At the r2SCAN meta-GGA level, slip by [001] on (110) in nickel monoaluminide (NiAl) [No. 221] shows a modulus of the Burgers vector for this slip of 2.864 angstrom.
At the RPBE + harmonic transition-state theory on rescaled r²SCAN geometries and vibrations level, O migration by the interstitial mechanism in TiSi2 [Fddd] (with a the shortest axis and c the longest, in the fastest direction, along [100]) (remark: not checked against measurements; reaching this path from the most stable site may cost more) shows a log10 diffusivity (m²/s, T = 100 °C) of -12.4, a log10 diffusivity (m²/s, T = 400 °C) of -9.8, a log10 diffusivity (m²/s, T = 800 °C) of -8.6, an Arrhenius activation energy Ea of diffusion at 400 °C of 0.43 eV and a common logarithm of the diffusion frequency factor D₀ in m²/s at 400 °C of -6.5.
According to RPBE + harmonic transition-state theory on rescaled rev-vdW-DF2 geometries and vibrations, N out-diffusion at the Rh(111) surface (initial state: most stable subsurface site down to 2.15 Å, final state: most stable surface site, 1.8 N atoms nm⁻²) has a log10 k (k in s⁻¹) at 200 °C of 12.6, a log10 k (k in s⁻¹) at 300 °C of 12.7 and a log10 k (k in s⁻¹) at 400 °C of 12.8.
At the r2SCAN meta-GGA level, an O atom (bonded to 4 Zn; 2.91 Å from the defect) at an O vacancy holding one H (charge +1; as H on metal; the missing O was bonded to 4 Zn; nearest metals Zn at 1.8 Å, Zn at 1.9 Å, Zn at 1.9 Å, Zn at 2.7 Å and Ga at 3.8 Å) in amorphous Ga-Zn-O with Ga:Zn = 1:5 (remark: not checked against measurements; a learned potential made the glass; without the cell's charged background, about 0.2 eV higher per unit of positive charge; with the core hole its sign may differ) shows an O 1s binding energy shift in the initial-state approximation, relative to the O mean in the pristine film of 0.32 eV and an initial-state O 1s core-level binding energy shift relative to the same atom in the defect-free structure of 0.15 eV.
According to rev-vdW-DF2, the band of the torsion of OH bonded to Si (mixed with the symmetric N-C stretch of CH3 bonded to N; the higher in wavenumber of 2 such; one mode per cell) at the reacting site after the step O-H* + SiMe2(NMe2)2 → O-SiMe(NMe2)2* + CH4 on a-SiO2 with 4.1 surface OH sites per nm² (1.5 nm² surface cell) (remark: such values missed their lab check in r2SCAN+rVV10; one small patch, and a learned potential made the glass; the product may have lower forms) has a harmonic frequency ω of 905 cm-1.
At the CCSD(T)//PBE0-D3(BJ) level, the gas-phase reaction SiH2I2 + HF → SiH2FI + HI (remark: not checked against measurements; the barrier from the reactants' complex may be much higher) shows a one-step activation enthalpy at 298 K relative to the separated reactants of 110.1 kJ mol⁻¹.
At the RPBE//rev-vdW-DF2 level, *CHCHCHCH → *CHCHCHC + *H on t-MoSi2(112) (tetragonal phase, Si-terminated) shows a reaction barrier measured from the adsorbed reactant of 0.81 eV.
At the r²SCAN+rVV10 level, CF4/β-Si3N4(0001) with 6.0 NH2 and 6.0 NH per nm² (associative (non-dissociative) adsorption at 0.67 nm⁻²) shows a sum of the net atomic Bader charges over the adsorbate of -0.03 e and an adsorbate-induced shift of the vacuum level of 0.08 eV.
According to rev-vdW-DF2//r²SCAN+rVV10, the reaction PH3(g) + H* → PH2* + H2(g) (exchange with a surface group; the two bonds swap partners) at a surface Si atom on H-covered Si(111) (1.15 nm² cell) (remark: not checked against measurements) has an Ea (relative to the adsorbed state) of 1.98 eV, a ΔE‡ measured from the infinitely separated reactants of 1.85 eV, an energy barrier of the reverse surface reaction, from adsorbed products of 2.23 eV and an effective energy barrier including the desorption step (largest climb from any state to any later state) of 1.98 eV.
At the r2SCAN meta-GGA level, a sulfur-for-oxygen substitution in bixbyite diindium trioxide [No. 206] (in the q = 0 charge state) shows a mean Bader charge on 3 In atoms at 2.4 Å from the defect centre of 1.85 e, a Bader charge on a single In atom at 2.5 Å from the defect centre of 1.85 e, a mean Bader charge on 2 O atoms at 2.9 Å from the defect centre of -1.29 e, a mean Bader charge on 2 O atoms at 3.0 Å from the defect centre of -1.29 e, a Bader charge on a single O atom at 3.1 Å from the defect centre of -1.28 e and a Bader charge on a single O atom at 3.2 Å from the defect centre of -1.28 e.
At the r²SCAN+rVV10 level, Ruddlesden-Popper Sr2SnO4 (stress-free, space group P42/ncm) (remark: not checked against measurements) shows an oxygen character of the valence-band-edge states of 0.96, a relative contribution of O orbitals to the CB edge of 0.45, a relative contribution of Sn orbitals to the CB edge of 0.36 and a relative contribution of Sr orbitals to the CB edge of 0.20.
At the transition-state theory on rev-vdW-DF2//r²SCAN+rVV10 level, the reaction benzaldehyde → C7H5O* + H* (by C-H scission, on the surface's metal atoms) on bare TiN(100) (1.16 nm² cell, gas at 10 Pa) (remark: this method missed its lab check on sticking probabilities; assumes that the H is carried off; the product is barely a minimum) shows a log10(r_net / s⁻¹) per site at 150 °C, competing reactions neglected of -7.7, a log10(r_net / s⁻¹) per site at 250 °C, competing reactions neglected of -3.7, a log10(r_net / s⁻¹) per site at 350 °C, competing reactions neglected of -1.1 and a log10(r_net / s⁻¹) per site at 450 °C, competing reactions neglected of -0.8.
According to rev-vdW-DF2, the splitting of surface-bound AlCl into adsorbed aluminum and chlorine atoms on Ni(111) (remark: this method puts whole depositions too far uphill) has a reaction energy with each species adsorbed separately of 0.54 eV.
At the rev-vdW-DF2 level, CH3C(CH2)N* dissociation to CH3C(CH)N* + H* at the (111) surface of molybdenum shows a carbon-hydrogen distance in the activated complex (bond being broken) of 1.50 angstrom, an imaginary frequency of the transition state (magnitude, rigid slab) of 988 cm-1, a Bader charge on the adsorbate in the transition state (net) of -1.57 e and a ZPE(TS) − ZPE(reactant state) of -0.12 eV.
At the ωB97M-V/SMD//B3LYP-D4 with no outer waters level, [Cd(HPO4)(H2O)5] in aqueous solution (distorted octahedral, singlet, ligand bound by 1 phosphoryl O, protonated at phosphoryl O; ligand, in any protonation state: phosphate) shows a Wiberg bond order from Cd to the ligand's phosphoryl O of 0.14, a lowest Cd–O(H2O) WBI of 0.09 and a WBI_max(Cd–OH₂) of 0.12.
According to LAK on r²SCAN geometries, an O atom (bonded to 2 In and 1 Ga at 1.86 to 2.13 Å) in a-InGaZnO (In:Ga:Zn = 2:2:1) (quenched structure 7, no defects) (remark: such values missed their lab check; a learned potential made the glass) has a C_Q (e²qQ/h) of ¹⁷O of 5.42 MHz.
At the HSE06 hybrid DFT level, a scandium-for-gallium substitution in indium gallium zinc oxide (InGaZnO4) [No. 10] (ordered-cation model, ground-state structure for each q) (remark: not checked against measurements) shows a change in defect formation energy at -1.5% volumetric strain under hydrostatic deformation, charge state 0 of 100 meV, a change in defect formation energy at +1.5% volumetric strain under hydrostatic deformation, charge state 0 of -97 meV, a strain-induced shift in formation energy under -2% in-plane biaxial strain on (001), charge state q = 0 of 94 meV, a strain-induced shift in formation energy under +2% in-plane biaxial strain on (001), charge state q = 0 of -51 meV, a formation energy change ΔE_form of the defect in charge state 0 (uniaxial stress ∥ [100], -1% strain) of 0 meV and a formation energy change ΔE_form of the defect in charge state 0 (uniaxial stress ∥ [100], +1% strain) of 0 meV.
At the rev-vdW-DF2 level, Al(CH3CH(CH2)CH3)2(EtCp) adsorbed on Al-terminated RuAl(100) (remark: this method missed its lab check on binding energies) shows an adsorption free energy in the harmonic approximation at 200 °C and 10 Pa of -0.47 eV, an adsorption free energy in the harmonic approximation at 300 °C and 10 Pa of -0.14 eV and an adsorption free energy in the harmonic approximation at 400 °C and 10 Pa of 0.18 eV.
According to HSE06 hybrid DFT, amorphous In-Zn oxide (In:Zn = 2:1) (remark: a learned potential made the glass) has an In contribution to the VBM of 3 %, a Zn contribution to the VBM of 12 % and an O contribution to the VBM of 85 %.
At the r²SCAN+rVV10 level, a shorted capacitor of polar (Pca21) Hf0.5Zr0.5O2 (001) between Ti-ended TiN(111) electrodes (6 cation planes thick, ordered alloy, rock-salt TiN strained to fit the film, abrupt single-domain model, polarization counted from cubic fluorite, planes counted from the interface that the polarization points away from) (remark: not checked against measurements; the film became distorted at an interface) shows an average cation Bader charge in cation layer 1 of 2.18 e, an average cation Bader charge in cation layer 2 of 2.67 e, an average cation Bader charge in cation layer 3 of 2.67 e, an average cation Bader charge in cation layer 4 of 2.64 e, an average cation Bader charge in cation layer 5 of 2.54 e and an average cation Bader charge in cation layer 6 of 1.97 e.
At the B2GP-PLYP-D3(BJ)//ωB97X-D3(BJ) level, the gas-phase dissociative ionization e⁻ + GaCl2(SMe) → GaCl2 + SMe⁺ + 2 e⁻ (remark: not checked against measurements) shows a thermochemical threshold at 0 K of 12.41 eV.
At the rev-vdW-DF2 level, atomic C adsorbed on Ru(0001) precovered with 11.8 O per nm² (1.02 nm² cell) (remark: this method missed its lab check on clean surfaces) shows an energy of formation from CH4(g) and H2(g) of 2.78 eV and an adsorption energy relative to that on the clean surface (positive = destabilized) of 1.67 eV.
According to DFT (PBEsol), a free-standing 0.52 nm thick (100) film of cobalt metal (Co) [No. 225] (3-layer slab at 300 K, current in the [011] direction) (remark: not checked against measurements) has a width-normalised Sharvin conductance GSh/W of 12.7 G₀/nm, a ballistic conductance per unit cross-sectional area of 1.90 ×10¹⁵ S/m², a (G_bal/A)/(G_bal/A)_bulk of 1.14, an electrical conductivity normalized to the bulk value for the same constant relaxation time of 1.15 and a percentage of ballistic conductance carried by majority-spin electrons of 33 %.
According to HSE06-D3(BJ)//r²SCAN+rVV10, the reaction BH3(g) → BH2* + H* (dissociative adsorption; BH2 goes to the Ge atom and H to the Si atom) at two bonded surface atoms (bare Si and bare Ge) on otherwise H-passivated Si(110) surface (1.25 nm² supercell) (remark: not checked against measurements) has an adsorption energy of the reactant before it reacts (negative values mean binding) of -1.62 eV and a reaction energy ΔE, separated reactants → product of -1.88 eV.